First-principles data

Task: estimate the r²SCAN result for Ca3BSbO3 (P63/mmc).
Answer: length of lattice vector a 5.132 angstrom and c-axis length 12.78 angstrom